DFT results

Crystal & Symmetry & System & Method & E_surf [J/m^2] \\
\hline
C54 TiSi2 & Fddd & (001) surface, 10.6 Å film & PBEsol & 2.13 \\
HfZrO4 & Pmmn & (010) surface, 7.2 Å film & SevenNet-l3i5 (machine-learned potential) & 0.89 \\